First-principles data

crystal & symmetry & system & theory & result \\
\hline
EuBi$_3$ & P4/mmm & on the lattice of EuSn3 & LDA & electronic DOS in a window of about ±0.4 eV centered on the Fermi energy 0.532 states/eV per atom; largest local magnetic moment (spin contribution) 7.005 μB \\
InBSeF$_4$ & F$\bar{4}$3m & - & PBE & lattice parameter a 7.401 Å; crystallographic density D$_x$ 4.598 g/cm³; mean NN distance 1.891 Å \\
InAlAsSb & R3m & - & PBEsol & lattice parameter a 4.306 Å; cell length c 21.33 Å; crystallographic density D$_x$ 4.923 g/cm³; mean NN distance 2.611 Å; smallest first-neighbour distance of aluminum 2.575 Å; first-shell Al bond distance (max.) 2.657 Å \\
Cu$_4$SbAs & P4mm & -2% uniaxial strain along [100] & PBEsol & electronic DOS in a window of about ±0.2 eV centered on the Fermi energy 0.316 states/eV per atom; strain energy 2.302 meV/atom; uniaxial stress σ (positive in tension) -2.351 GPa \\